Calculated properties

Calculations on an O atom (bonded to 1 In, 1 Ga and 1 Zn; 3.19 Å from the defect) at an O vacancy holding one H (charge -1; as H on metal; the missing O was bonded to 1 In, 1 Ga and 2 Zn; nearest metals Ga at 2.0 Å, In at 2.1 Å, Zn at 2.3 Å, Zn at 2.4 Å and In at 3.6 Å) in InGaZnO$_{4}$ in the amorphous state with r²SCAN (remark: not checked against measurements; a learned potential made the glass; it may ionize in a larger cell; metals trap two of the electrons, and in HSE06 such forms are almost never as stable as charge +1; without the cell's charged background, about 0.2 eV higher per unit of positive charge; with the core hole its sign may differ) yield an initial-state O 1s core-level shift (CLS) from the mean O binding energy in the defect-free film of -0.52 eV and an O 1s binding energy shift in the initial-state approximation, relative to the same atom without the defect of 0.07 eV.
With r²SCAN, we obtain for an O atom (bonded to 2 In and 1 Ga; 3.81 Å from the defect) at interstitial H (charge -1; as a hydroxyl; nearest metals Ga at 2.4 Å, In at 2.6 Å, In at 2.6 Å, Ga at 2.8 Å and In at 2.9 Å) in amorphous In-Ga-O with In:Ga = 2:1 (remark: not checked against measurements; a learned potential made the glass; metals trap two of the electrons, and in HSE06 such forms are almost never as stable as charge +1; without the cell's charged background, about 0.2 eV higher per unit of positive charge; with the core hole its sign may differ) an initial-state O 1s core-level shift (CLS) from the mean O binding energy in the defect-free film of -0.06 eV and an O 1s binding energy shift in the initial-state approximation, relative to the same atom without the defect of 0.04 eV.
Calculations on an O atom (bonded to 1 Ga and 3 Zn; 2.86 Å from the defect) at an O vacancy (charge +2; the missing O was bonded to 1 In and 3 Zn; nearest metals Zn at 1.9 Å, Zn at 2.1 Å, In at 2.2 Å, Zn at 2.5 Å and Zn at 3.6 Å) in amorphous multicomponent oxide with In, Ga and Zn cations in a mole ratio of 1:1:4 with r²SCAN (remark: not checked against measurements; a learned potential made the glass; without the cell's charged background, about 0.2 eV higher per unit of positive charge; with the core hole its sign may differ) yield an initial-state O 1s core-level shift (CLS) from the mean O binding energy in the defect-free film of 0.80 eV and an O 1s binding energy shift in the initial-state approximation, relative to the same atom without the defect of 0.51 eV.
With r²SCAN, we obtain for an O atom (bonded to 3 In and 1 Zn; 3.40 Å from the defect) at an O vacancy holding one H (charge +1; as H on metal; the missing O was bonded to 3 In; nearest metals In at 2.0 Å, In at 2.0 Å, In at 2.2 Å, Ga at 3.5 Å and Zn at 3.7 Å) in amorphous multicomponent oxide with In, Ga and Zn cations in a mole ratio of 3:1:2 (remark: not checked against measurements; a learned potential made the glass; without the cell's charged background, about 0.2 eV higher per unit of positive charge; with the core hole its sign may differ) an initial-state O 1s core-level shift (CLS) from the mean O binding energy in the defect-free film of 0.01 eV and an O 1s binding energy shift in the initial-state approximation, relative to the same atom without the defect of 0.09 eV.
With r²SCAN, we obtain for an O atom (bonded to 2 In and 1 Zn; to 2 In and 2 Zn without the defect; 2.16 Å from the defect) at an O vacancy (charge +2; the missing O was bonded to 3 In; nearest metals In at 1.9 Å, In at 2.1 Å, In at 2.6 Å, Zn at 2.9 Å and Zn at 3.3 Å) in amorphous In-Zn-O with In:Zn = 1:1 (remark: not checked against measurements; a learned potential made the glass; without the cell's charged background, about 0.2 eV higher per unit of positive charge; with the core hole its sign may differ) an initial-state O 1s core-level shift (CLS) from the mean O binding energy in the defect-free film of -0.18 eV and an O 1s binding energy shift in the initial-state approximation, relative to the same atom without the defect of -0.04 eV.